Computed values

MACE-MPA-0 (machine-learned potential) run on NiSi2 (Fm-3m), -1.2% biaxial strain in the (001) plane (remark: without LO-TO splitting) finished: highest-frequency Γ mode without LO–TO splitting = 282 1/cm
PBE+U run on orthorhombic Cr2F8KRb (Pmmn) finished: largest on-site spin moment = 2.900 μB